Compound & Space group & System & Method & Remark & Work function [eV] \\
\hline
Ag4NiSc5(110) slab & #123 & 4.6 Å film & DFT (LDA) & - & 3.08 \\
NiPd2Te4(110) slab & #12 & 7.6 Å film & MS0 & - & 4.71 \\
SnGeBi4Te8 & - & Zr substituting for Bi (site 2 of 2) in a sheet, 1 in 8 & DFT-r2SCAN & doubtful & 4.17 \\
PtTa(110) slab & #63 & 10.8 Å film & TASK & - & 3.84 \\
Ag5Cu2(11-20) slab & #166 & 5.6 Å film & DFT-PBEsol & - & 4.32 \\
HfMo8Nb2(001) slab & #12 & 20.6 Å film & DFT-PBEsol & - & 3.85 \\
SnV2(101) slab & #139 & 12.1 Å film & HSE12 & - & 3.40 \\
Ti4CuGa5 & P4/m & (101) surface, 13.1 Å film & GAM & - & 3.76 \\